Simulation summary

Crystal	Space group	Case	Method	Remark	net spin magnetization integrated over the cell [μ_B]	Largest single-site spin moment (m_max) [μ_B]
2H-MoS2	P63/mmc	neutral Mo vacancy, under +1% of biaxial strain in the (0001) plane, 24-atom cell	PBEsol	doubtful: the moment doesn't fit the electron count, so bands are partly filled on this k-mesh	1.812	0.232